DFT results

With HSE06 hybrid DFT, we obtain for V_O + N near the interface of a-SiO2 on a-InGaZnO4 (0.7 Å into the a-InGaZnO4 from interface 2) (remark: one site in one model; a lower structure may be missing; includes a wider rearrangement of the stack; its depth differs with its charge; not checked against measurements) a dissociation energy for release of a free N atom, EF = E_VBM of a-InGaZnO4 of 2.38 eV. Calculations on V_O + N near the interface of a-Al2O3 on a-InGaZnO4 (0.6 Å into the a-Al2O3 from interface 1) with HISS (remark: one site in one model; not checked against measurements) yield an energy released on binding a free N atom, with the defect in charge state 0 both before and after of 6.40 eV. Calculations on an O vacancy with added N near the interface of amorphous HfO2 on amorphous InGa3Zn2O8 (0.7 Å into the amorphous InGa3Zn2O8 from interface 1) with r2SCAN meta-GGA (remark: one site in one model; not checked against measurements) yield an energy released on binding a free N atom, with the defect in charge state 0 both before and after of 3.57 eV. Calculations on a vacant O site with nitrogen introduced, located close to where amorphous Al2O3 meets the (001) face of bixbyite In2O3 (depth into In2O3 (bixbyite) from interface 1: 2.4 Å) with r2SCAN meta-GGA (remark: one site in one model; not checked against measurements) yield an energy released on binding a free N atom, with the defect in charge state +2 both before and after of 1.39 eV, an energy released on binding a free N atom, with the defect in charge state +1 both before and after of 2.52 eV, an energy released on binding a free N atom, with the defect in charge state 0 both before and after of 3.97 eV, an E_bind referenced to a free N atom (Fermi energy at the VBM of bixbyite-phase In2O3, positive if favorable) of 2.23 eV, a binding energy relative to an isolated N atom with the Fermi level at midgap of bixbyite In2O3 (positive = bound) of 1.71 eV and a binding energy with respect to free atomic nitrogen for a Fermi level at the conduction-band edge of bixbyite-type In2O3 (positive means favourable) of 3.88 eV. Calculations on V_O + N near the interface of a-Al2O3 on a-InGa3Zn2O8 (0.8 Å into the a-InGa3Zn2O8 from interface 2) with HISS (remark: one site in one model; a lower structure may be missing; not checked against measurements) yield a N binding energy with EF at the conduction band edge of a-InGa3Zn2O8 (free-atom reference, positive = bound) of 4.66 eV.